DFT results

Formula & Case & Method & Remark & C_Q(¹⁷O) [MHz] & Asymmetry parameter η of the electric field gradient tensor \\
\hline
amorphous InGaZnO4 (cooled at 3 K/ps) & O atom (bonded to 3 In and 1 Ga; 3.32 Å from the defect) at an O vacancy (charge +2; the missing O was bonded to 3 In; nearest metals In at 1.9 Å, In at 2.3 Å, In at 2.3 Å, Ga at 3.0 Å and Ga at 3.5 Å) & r2SCAN meta-GGA & such values missed their lab check; a learned potential made the glass & 2.63 & 0.27 \\